PBE0-D4//rev-vdW-DF2 run on gaseous ZnC7H15NS2 in the saturated vapor over solid Zn2(S2CNEt2)2(Et)2, crystalline molecular solid, P21/c symmetry, primitive-cell Z = 2 (remark: the same calculation in rev-vdW-DF2 missed its lab check on differences between like compounds; melting and decomposition are ignored; this method overstates metal-organics' vapor pressures, on average over tenfold) finished: y_i at T_sat(1 Torr) = 1
DD-PBE0 on HSE06 geometries run on α-Al2O3 in R-3c, F on O's site, charge 0, spin 1/2, about C2 symmetry (remark: this charge is never the stable one) finished: net spin magnetization summed over all Al sites = 0.50 electrons, net spin magnetization summed over all F sites = 0.17 electrons, net spin magnetization summed over all O sites = 0.33 electrons
rev-vdW-DF2 run on Ru(cyclo[CCH2CH2CHCHCH2CH2CH])(CO)3 adsorbed on Ru(0001) (remark: a ligand is bound by another atom than usual) finished: largest C-O bond length inside the adsorbate = 1.25 Å, Ru–O bond distance in the adsorbate = 2.29 Å
HSE06 on r²SCAN geometries run on amorphous InGaZnO4 of low density (4.75 g/cm³), In atom (with a share of the trapped electrons; neighbours O at 2.02, 2.20 and 2.24 Å; nearest metal In at 2.77 Å; 2.14 Å from the defect) at an O vacancy holding one H (charge -1; as H on metal; the missing O was bonded to 2 In and 1 Zn; nearest metals In at 2.1 Å, In at 2.1 Å, Zn at 2.2 Å, Zn at 2.7 Å and Zn at 3.6 Å) (remark: such values missed their lab check, which had only other elements; a learned potential made the glass; metals trap two of the electrons, and in HSE06 such forms are almost never as stable as charge +1) finished: ¹¹⁵In nuclear quadrupole coupling constant (C_Q) = -444 MHz, EFG asymmetry parameter η = 0.67
ωB97M-V//r²SCAN+rVV10 run on W(CO)6 adsorbed on silicon (100)-(2×1) terminated with one Cl per dimer atom, molecularly adsorbed at 0.85 per nm² (remark: not checked against measurements) finished: energy of adsorption, negative when adsorption is favorable = -0.46 eV
optB86b-vdW on r²SCAN geometries run on TiSi2 (titanium disilicide) in Fddd, no. 70, Hf diffusing by the vacancy mechanism, on the Ti sublattice, in a pair with one Ti vacancy, cell setting with a < b < c (remark: the same calculation in r2SCAN missed its lab check; an upper bound) finished: E_a for diffusion at constant c_v = 3.77 eV
LC-ωPBE-D3(BJ)/SMD//B3LYP-D4 run on the aqueous cleavage of the Hf-O bond of Hf(OH)3-OTi(OH)3 (a cluster model of doped or mixed HfO2) by water, 3 further explicit waters, in pure water, hydrolysis (remark: this method missed its lab check; the metal has fewer neighbors than in many solids, so may react far more easily than its film; the metal may hold too few waters; ωB97M-V's barriers on metals are below measured ones; forms with a further bridge, which can be much lower, were left out) finished: free energy of activation ΔG_act (25 °C, max. rise from reactants or any prior minimum) = 74.5 kJ/mol, common logarithm of the transition-state theory (TST) rate per bond per second in pure water at 25 °C = -0.3
ωB97M(2)//PBE0-D3(BJ) run on gas-phase reaction GeH3(OEt) → GeH3 + OEt (remark: not checked against measurements) finished: ΔH_diss(298 K) of the bond = 368.6 kJ/mol
r²SCAN+rVV10 run on indium and tantalum co-doped o-ZrO2 (Pbcn), dopant contents 6.25% In and 6.25% Ta of cation sites, unstressed, disorder represented by a single Zr28In2Ta2O64 quasirandom cell (remark: not checked against measurements) finished: shortest cell edge in the pseudocubic setting = 5.001 Å, middle pseudocubic lattice parameter = 5.185 Å, longest pseudocubic lattice parameter = 5.639 Å
r²SCAN+rVV10 run on pristine Pt(111), acetic acid adsorbed, slab cell with a surface area of 1.07 nm² (remark: its electronic state is in doubt) finished: difference in cell dipole moment, after minus before adsorption (positive if its positive end points outward) = 0.66 e Å, change in work function upon adsorption = -1.12 eV, zero-point energy (ZPE) contribution to the adsorption energy = -0.01 eV, adsorption entropy ΔS_ads at 250 °C and 1 bar, harmonic approximation = -157 J/(mol K)
r²SCAN+rVV10 run on Ge-doped orthorhombic Pbcn HfO2 with 37.5% of cation sites doped, unstressed, disorder represented by a single Hf20Ge12O64 quasirandom cell finished: mean q_B(Ge) = 2.55 e, mean q_B(Hf) = 2.73 e, mean q_B(O) = -1.33 e
DD-RSH-CAM run on t-hafnium dioxide, substitutional F on the O site (remark: this charge state isn't settled) finished: r_min(F–Hf), charge state q = +1 = 2.14 Å, F off-site displacement, q = +1 = 0.16 Å, r_min(F–Hf), charge state q = -3 = 2.15 Å, F off-site displacement, q = -3 = 1.63 Å
r²SCAN+rVV10 run on octafluorocyclobutane adsorbed on amorphous Si3N4 with 4.3 NH2 and 4.3 NH per nm², molecularly adsorbed at 0.86 per nm² (remark: one small patch, and a learned potential made the glass; the surface is metastable, as it has a lower form) finished: slab deformation energy = 0.08 eV, adsorbate contribution to the deformation energy = 0.01 eV, adsorbate-slab interaction energy, excluding deformation energies = -0.64 eV, ΔE_c,nl on adsorption (nonlocal dispersion term) = -0.38 eV
scalar-relativistic MP2 run on an isolated pair of neutral Si and P atoms, lowest electronic state found, head-on collision, by centre-of-mass energy (remark: not checked against measurements) finished: minimum interatomic separation R_min in a collision at 1000 eV = 0.4056 Å, minimum interatomic separation R_min in a collision at 3000 eV = 0.2448 Å
DFT-HSE06 run on α-quartz silicon dioxide in P3221, no. 154, interstitial Ag, charge 0, spin 1/2, about C2 symmetry, nucleus: O with 2 Si at 1.62 Å, 4.57 Å from the atom with the most spin, mean of 2 alike (remark: this charge is never the stable one) finished: ¹⁷O hyperfine coupling (A_xx + A_yy + A_zz)/3 = -5.11 MHz, axial component of the ¹⁷O hyperfine tensor, (A∥ − A_iso)/2 = -1.03 MHz, eQV_zz/h at the ¹⁷O nucleus = -4.80 MHz, EFG asymmetry parameter η = 0.33, ∫(ρ↑ − ρ↓) dV over the atom's Voronoi cell = 0.006 electrons, net s-electron spin within the atom's projector augmented-wave sphere = 0.001 electrons
rev-vdW-DF2 run on HCN* → CN* + H* on Al/Sc-terminated Al3Sc(111) (remark: this method missed its lab check) finished: activation energy from the adsorbed reactant = 1.07 eV, TS energy vs. gas-phase reactant = -0.67 eV